clean Cu(100), reaction C4H9S* → C4H9* + S* at a full inhibitor layer of butanethiol (bound by BuSH → C4H9S* + ½ H2; 5.9 per nm²), slab cell with a surface area of 1.01 nm² by r²SCAN+rVV10 => S–C separation at the saddle point for the bond that breaks 2.59 angstrom, lower bound on the imaginary frequency of the transition state 204 cm⁻¹